Calculated properties

Nb5Ru in P4/mmm, neutral Nb vacancy (VNb) (site 1 of 3), 24-atom simulation cell by r2SCAN meta-GGA → density of states within about 0.4 eV of the Fermi energy 0.801 states/eV per atom
YRh2GaSi in P4/nmm, (100) surface, 8.1 Å film by DFT-LDA → calculated bandgap energy 0.00 eV
Li2FeBr4 in Cmmm, neutral Li vacancy (VLi), 28 atoms per supercell, pure elements as reference by SevenNet-l3i5 (machine-learned potential) → defect formation enthalpy ΔHf 2.28 eV
Mo3PdSe8 in R-3 by AM05 (remark: doubtful: it includes the strain energy of another functional's geometry) → ΔEf -0.20 eV/atom